Computed values

* tetragonal YSc2SnC in P4/mmm: r2SCAN meta-GGA electronic DOS at the Fermi energy 0.50 per eV per atom
* trigonal MnS2O6F2 (manganese(II) fluorosulfate) in P-3: r2SCAN+U+rVV10 bulk modulus divided by modulus of rigidity 1.48, longitudinal elastic wave velocity (v_l) 3.71 km s⁻¹, v_t 2.21 km s⁻¹, average sound velocity 2.45 km s⁻¹, Debye characteristic temperature 304 K, κ_L,min 0.79 W m⁻¹ K⁻¹